Calculations on a F–C defect pair (F<sub>O</sub>–C<sub>O</sub>) in α-aluminium oxide (ground-state structure at each charge state q) with hybrid DFT (HSE06) (remark: the spin is unsure; the supercell may bias an open shell's anisotropy; its two charges lie on unlike sites or axes; not checked against measurements) yield an ε(+1/0) − E<sub>VBM</sub> at ΔV/V = -1.5% (hydrostatic) of 3.081 eV, an ε(+1/0) − E<sub>VBM</sub> at ΔV/V = +1.5% (hydrostatic) of 3.047 eV, a CTL (+1/0) referenced to the valence band edge, -2% in-plane biaxial strain on (001) of 3.098 eV, a CTL (+1/0) referenced to the valence band edge, +2% in-plane biaxial strain on (001) of 2.844 eV, a (+1/0) charge transition level above the VBM at -1% strain under uniaxial stress along [100], most favorable defect orientation of 3.058 eV and a (+1/0) charge transition level above the VBM at +1% strain under uniaxial stress along [100], most favorable defect orientation of 3.017 eV.
With DFT (r2SCAN), we obtain for a F–C defect pair (F<sub>O</sub>–C<sub>O</sub>) in bixbyite indium sesquioxide [Ia-3] (charge -1, C1 symmetry, local vibrational mode: the highest of 3) a fraction of the mode's kinetic energy localized on the defect's C atom of 0.92 and a tilt of the defect C atom's oscillation direction away from ⟨100⟩ of 23 deg.
With LAK on r2SCAN geometries, we obtain for an O atom (bonded to 4 In at 2.10 to 2.26 Å) in amorphous indium gallium zinc oxide with an atomic ratio of In:Ga:Zn = 3:1:1 (quenched, defect-free, sample ID 6) (remark: such values missed their lab check; a learned potential made the glass) a ¹⁷O quadrupole coupling C_Q (eQV_zz/h) of 1.82 MHz.
Calculations on the reaction H(g) + CH3* → CH4(g) (abstraction by a radical) at a surface Si atom on 3C-SiC(001)-2x1, H-covered except at the site (H on an adjacent Si, 1.52 nm² surface cell) with transition-state theory on rev-vdW-DF2//r2SCAN+rVV10 (remark: r2SCAN+rVV10 missed its lab check on barriers; a higher saddle may lie on the way; the surface has already gained unpaired spins) yield a lg(k/s⁻¹), adsorbed state → TS, at 1100 °C of 9.5, a lg(k/s⁻¹), adsorbed state → TS, at 1350 °C of 10.2 and a lg(k/s⁻¹), adsorbed state → TS, at 1600 °C of 10.8.
With HSE06 ΔSCF on r2SCAN+rVV10 geometries, we obtain for an S atom (in F3S; bonded to 3 F, and to O of the surface) of reacted SF4 (split into F3S (on O) and F (on Hf)) on HfO<sub>2</sub>(-111) (monoclinic, hydroxylated, 2.3 terminal OH nm⁻² + 2.3 bridging OH nm⁻²) (adsorbed at a surface density of 0.76 × 10¹⁴ per cm²) (remark: its lab check passed, but had no case like this; other products may be lower; less sure, as electrons probably drifted into a level that the hole pulls down) a S 2p3/2 binding energy (referenced to the vacuum level of the adsorbate-free surface, calibrated to one measured line) of 174.72 eV.
With r2SCAN+rVV10, we obtain for the reaction O-H* + Pd(acac)2 → O-Pd(acac)* + Hacac (first ligand exchange) on OH-terminated α-cristobalite SiO<sub>2</sub>(101) with 4.9 OH nm⁻² as single silanols (simulation cell of area 1.63 nm²) (remark: not checked against measurements) a pre-reaction adsorption energy (negative = energetically favorable) of -1.52 eV, an E<sub>rxn</sub> (non-interacting reactants to non-interacting products) of 1.12 eV, a reaction energy ΔE at the best site sampled, with reactants and products at infinite separation of 0.29 eV, a reaction energy from isolated reactants to adsorbed products (before desorption) of -0.83 eV and an energy of desorption of the volatile reaction product of 1.95 eV.
Calculations on the band of the umbrella of CH3 bonded to Al (one mode per cell) at the reacting site before the step Cl* + AlMe2* → AlMe2Cl (earlier: AlMe2Cl monomer dissociates at its bond to Cl) on Ir(111) with no preadsorbed species (simulation cell of 1.0 nm²) with rev-vdW-DF2 (remark: such values missed their lab check in r2SCAN+rVV10) yield a harmonic frequency ω of 1164 cm-1.
Calculations on a Zn atom (bonded to 5 O; 3.86 Å from the defect) at interstitial H (charge +1; as a hydroxyl; nearest metals In at 2.3 Å, In at 2.5 Å, In at 2.6 Å, Zn at 2.7 Å and In at 2.8 Å) in amorphous indium gallium zinc oxide with an atomic ratio of In:Ga:Zn = 3:2:1 with LAK on r2SCAN geometries (remark: such values missed their lab check; a learned potential made the glass) yield a zinc-67 quadrupolar coupling C_Q of 30.4 MHz.
With RPBE, we obtain for CoAl (cobalt monoaluminide) [Pm-3m] (under equibiaxial tensile strain in the (110) plane, relaxed along the normal) a mean in-plane Cauchy stress at a biaxial strain of 0.8% of 2.81 GPa, a mean in-plane Cauchy stress at a biaxial strain of 2% of 6.54 GPa, a mean in-plane Cauchy stress at a biaxial strain of 4% of 11.6 GPa, a mean in-plane Cauchy stress at a biaxial strain of 6% of 15.5 GPa, a mean in-plane Cauchy stress at a biaxial strain of 8% of 18.4 GPa and a mean in-plane Cauchy stress at a biaxial strain of 10% of 20.3 GPa.
With DFT (r2SCAN), we obtain for a vacancy of Zn next to a vacancy of Zn in zinc-blende ZnSe [F-43m] (in its lowest form at each charge) (remark: the pair may not be bound; not checked against measurements) an algebraically smallest eigenvalue of P<sub>ij</sub>, the elastic dipole tensor, in the -4 charge state with E<sub>F</sub> at the valence-band edge (positive if the crystal expands) of -7.8 eV, an intermediate principal component of the defect elastic dipole in charge state -4, Fermi energy at the valence-band maximum, positive for a defect that expands the host of -7.0 eV and an elastic dipole tensor, max. principal value (q = -4, E<sub>F</sub> at VBM, > 0 for expansion) of -6.8 eV.
With scalar-relativistic Hartree-Fock, we obtain for an isolated pair of neutral Os and Ir atoms (lowest electronic state found, head-on collision, by centre-of-mass energy) (remark: not checked against measurements; lacks spin-orbit coupling, which matters here) a distance of closest approach at 3 eV of 1.948 angstrom, a distance of closest approach at 10 eV of 1.710 angstrom, a distance of closest approach at 30 eV of 1.468 angstrom, a distance of closest approach at 100 eV of 1.225 angstrom and a distance of closest approach at 300 eV of 1.002 angstrom.
Calculations on SiCl<sub>2</sub>F* → SiCl<sub>2</sub>* + F* on Si-terminated HfSi(210) (b < c < a) with harmonic transition-state theory on optB88-vdW//rev-vdW-DF2 (remark: the same calculation in rev-vdW-DF2 missed its lab check on barriers) yield a log10 of the forward rate constant in s⁻¹ at 200 °C of 7.1, a log10 of the forward rate constant in s⁻¹ at 300 °C of 8.1, a log10 of the forward rate constant in s⁻¹ at 400 °C of 8.9 and a 300 °C reverse rate constant per site at unit coverages, log10(k/s⁻¹) of 7.5.
Calculations on Hf-site Zn near the a-HfO<sub>2</sub>/a-InGaZnO<sub>4</sub> interface (1.3 Å into amorphous HfO<sub>2</sub> from interface 2, site bonded to 6 O, E<sub>F</sub> at the VBM of amorphous InGaZnO<sub>4</sub>, vs hcp Zn and hcp Hf) with HISS (remark: one site in one model; a hybrid's energy for a metal is a doubtful reference; not checked against measurements) yield a formation energy, charge state -1 of 12.11 eV and a formation energy, charge state -2 of 14.53 eV.
Calculations on Pd<sub>2</sub>Si (dipalladium silicide) [P-62m] (Fe<sub>2</sub>P-type, (11-20)[0001] shear, other stress components relaxed) with DFT (r2SCAN) yield a volumetric strain at a shear strain of 1.4% of 0.0 %, a volumetric strain at a shear strain of 3.5% of 0.1 %, a volumetric strain at a shear strain of 7% of 0.4 %, a volumetric strain at a shear strain of 8.8% of 0.7 %, a volumetric strain at a shear strain of 10.5% of 1.0 % and a volumetric strain at a shear strain of 12.2% of 1.3 %.
Calculations on an In atom (bonded to 5 O at 2.09 to 2.22 Å) in amorphous In-Ga oxide (In:Ga = 2:1) (defect-free, quenched sample 4) with LAK on r2SCAN geometries (remark: such values missed their lab check, which had only other elements; a learned potential made the glass) yield a quadrupole coupling constant C_Q of ¹¹⁵In of 132 MHz.
Calculations on the 6-cation-layer unsupported (101) slab of anatase TiO<sub>2</sub> (space group I41/amd) (2×1 cell, bare, 1 Zr_Ti per 39 Å² cell, dopants in the middle layers) with r2SCAN+rVV10 (remark: not checked against measurements) yield a solution energy (taking up monoclinic ZrO2 and giving off rutile TiO2) of 0.634 eV per Zr and an absolute change in vacuum-level offset upon doping of 0.07 eV.
Calculations on the gas-phase reaction RuF5 + HBr → RuBrF4 + HF with PW6B95-D3(BJ)//ωB97X-D3(BJ) (remark: the same calculation in ωB97M-V missed its lab check on activation energies) yield a transition-state enthalpy relative to the free reactants at 298 K for the quartet pathway of -57.2 kJ mol⁻¹.
With PBEsol on HSE06 geometries, we obtain for a Cu-for-La substitution in hexagonal lanthanum(III) oxide (charge +1, spin 1/2, about C1 symmetry, nucleus: Cu with 4 O at 1.84 to 1.88 Å and 2 La at 3.21 Å, part of the defect, 3.65 Å from the atom with the most spin) (remark: a lower, rearranged state exists) a net unpaired spin inside the atomic Voronoi polyhedron of 0.009 electrons.
Calculations on an O atom (bonded to C, and to Ga of the surface; accepting an H bond from O) of intact adsorbed hexafluoroacetylacetone (enol) on bare β-Ga<sub>2</sub>O<sub>3</sub> (010) surface (adsorbed at a surface density of 0.73 × 10¹⁴ per cm²) with HSE06 ΔSCF on r2SCAN+rVV10 geometries (remark: not checked against measurements; the surface is metastable, as it has a lower form; at best metastable, as a reacted form is lower; a bond of the surface opens) yield an O 1s chemical shift relative to O bonded to C in gas-phase Hhfac of -0.55 eV.
With r2SCAN+rVV10, we obtain for antipolar o-Hf<sub>0.5</sub>Zr<sub>0.5</sub>O<sub>2</sub> (Pbca) with 6.25% Lu cation substitution compensated by 1.56% vacancies on the O sublattice (lattice-matched to the polar phase's (001) plane under -2% biaxial strain, own minimum-energy orientation, cation disorder from a single Hf<sub>15</sub>Zr<sub>15</sub>Lu<sub>2</sub>O<sub>63</sub> SQS) (remark: not checked against measurements) a smallest pseudocubic lattice constant of 4.950 angstrom, an intermediate pseudocubic lattice constant of 5.150 angstrom and a max(a<sub>pc</sub>, b<sub>pc</sub>, c<sub>pc</sub>) of 5.257 angstrom.
Calculations on a Mg–B defect pair (Mg<sub>C</sub>–B<sub>C</sub>) in diamond (carbon) (charge -1, atom: Mg with 12 C at 1.86 to 2.58 Å and 1 B at 1.90 Å, part of the defect) with PBEsol ΔSCF on r2SCAN geometries (remark: such values missed their lab check, which had only other elements; one k-point can split like atoms by about 0.3 eV; the frozen core may make Mg's shifts 10 to 20% too large) yield a Mg 2p core-level shift with respect to Mg_C in the -2 charge state of 2.38 eV.
With transition-state theory on HSE06-D3(BJ)//r2SCAN+rVV10, we obtain for the etch step (*Si)Ge(OH)3 + H2O(g) + H2O(g) → *SiH + Ge(OH)4(g) + H2O(g) (H2O breaking the last Ge-Si back bond, with a second H2O as the proton's relay; once the site has reacted with 2 H2O) on Si0.5Ge0.5(100)-(2×1), with one H on each dimer atom (at the Ge that starts bonded to O at 1.78, O at 1.79, O at 1.80 and Si at 2.39 Å, whose 2.39 Å bond breaks, 1.22 nm² cell) (remark: r2SCAN+rVV10 missed its lab check on barriers; a lower path may exist; one random arrangement of the alloy) a log₁₀[k(25 °C)/s⁻¹] for reaction from the adsorbed complex of -20.5, a log₁₀[k(250 °C)/s⁻¹] for reaction from the adsorbed complex of -6.5 and a log₁₀[k(600 °C)/s⁻¹] for reaction from the adsorbed complex of 0.9.
With RPBE//rev-vdW-DF2, we obtain for SiH3SiH2 adsorbed on Si-terminated NbSi2(10-12) precovered with 9.1 Cl per nm² (1.53 nm² cell) (remark: the same calculation in rev-vdW-DF2 missed its lab check on clean surfaces; the surface itself rearranges; the layer rearranges into a higher form than its reference, and a lower one may exist; an adsorbed state may be short-lived; the layer has a lower arrangement that the search missed; the search may have missed a lower arrangement of the layer; may include a further rebuilding of the surface) a formation energy ΔE<sub>f</sub> with respect to gaseous SiH<sub>4</sub> and H<sub>2</sub> of 1.05 eV.
With DFT (r2SCAN), we obtain for a V_O centre in the near-interface region of the Al<sub>2</sub>O<sub>3</sub>/4H-SiC(0001) system (0.5 Å into the amorphous Al2O3 from interface 2, the C face, (000-1), of 4H-SiC against Al2O3, total charge +1, reaction: H in the O vacancy → the vacancy + H on a nearby anion) (remark: one path at one site in one model; the reactants have a lower arrangement; not checked against measurements) a ΔE‡ (forward) of 2.34 eV.
With binary-encounter-Bethe (BEB) theory on G0W0 levels//ωB97X-D3(BJ), we obtain for gaseous SiF3(OiPr) (name: trifluoro(isopropoxy)silane) (remark: not checked against measurements) an electron kinetic energy at the ionisation cross-section peak (E<sub>peak</sub>) of 93 eV.
With r2SCAN-D4/SMD//B3LYP-D4, we obtain for the aqueous cleavage of the Si-Cl bond of Si(SiH3)3-Cl (a cluster model of silicon after a halogen's etch) by water (no further explicit waters, etchant at 1 mol/L, direct path with no adduct) (remark: this method missed its lab check) a Gibbs free energy of activation ΔG‡ at 25 °C for the greatest climb from the reactants or any previously reached minimum of 103.2 kJ mol⁻¹ and a log10 of the Eyring rate constant per bond (s⁻¹) in pure water at 25 °C of -5.3.
With DFT (PBEsol), we obtain for Zn randomly substituted for Al in CuAl<sub>2</sub> (copper dialuminide) [I4/mcm] (37% of Al sites, equivalent to 24.8 per 100 total lattice sites) a density of states at the Fermi level of 0.34 states/(eV atom).
Calculations on Tc on Si's site in β-Si3N4 [P63/m] (net spin 2 μB at charge +1 and 1 μB at charge 0) with DFT (r2SCAN) (remark: such values missed their lab check) yield a luminescence band width at 0 K for capture of an electron by the defect with charge +1 of 0.49 eV and a PL FWHM (0 K, hole capture, initial charge 0) of 0.49 eV.
With r2SCAN with semicore states, we obtain for an O atom (bonded to 3 Ga at 1.87 to 1.94 Å) in amorphous Ga-Zn-O with Ga:Zn = 5:1 (quenched, defect-free, sample ID 8) (remark: such values missed their lab check; a learned potential made the glass) a ¹⁷O quadrupole coupling C_Q (eQV_zz/h) of 7.12 MHz.
With DFT (PBEsol), we obtain for perovskite BaTiO<sub>3</sub> with 2 Ba replaced by Ca and 2 Ti by Hf in a supercell of 8 formula units (1 SQS, σ = 0, Cm, a<sub>pc</sub> ≤ b<sub>pc</sub> ≤ c<sub>pc</sub>, monodomain, 0 K, clamped lattice) (remark: the same calculation in r2SCAN+rVV10 missed its lab check; functionals disagree over twofold along one direction; the cell is polar, so this may be a frozen ferroelectric's response; its symmetry isn't settled) a lowest principal static k-value of 23.7, a middle principal value of the diagonalised static permittivity tensor of 65.0 and a largest principal static dielectric constant of 69.0.
With DFT (r2SCAN), we obtain for a Zn atom (bonded to 4 O and 1 H; to 4 O without the defect; 2.09 Å from the defect) at interstitial H (charge -1; as H on metal; nearest metals Ga at 1.6 Å, Zn at 2.1 Å, Ga at 2.9 Å, Zn at 3.0 Å and Zn at 3.3 Å) in amorphous Ga-Zn-O with Ga:Zn = 1:1 (remark: such values missed their lab check; a learned potential made the glass; usually not the lowest form at this charge) a zinc-67 quadrupolar coupling C_Q of -21.3 MHz and an asymmetry η<sub>Q</sub> of the quadrupole coupling tensor of 0.52.
Calculations on the aqueous oxidation of the Ge-Si bond of GeH2-Si on an edge of a ten-atom cage cut from silicon and capped with H, as on a (100) face, with Si elsewhere (a cluster model of SiGe) by peracetic acid (3 further explicit waters, etchant at 1 mol/L, multistep oxidation) with ωB97M-V/SMD//B3LYP-D4 (remark: this method missed its lab check; the change with temperature is unreliable; ωB97M-V's barriers for Ge and SiGe are far above those from measured etch rates) yield a Gibbs free energy of activation ΔG‡ at 80 °C for the greatest climb from the reactants or any previously reached minimum of 121.4 kJ mol⁻¹ and a common logarithm of the transition-state theory (TST) rate per bond per second in 1 molar etchant at 80 °C of -5.1.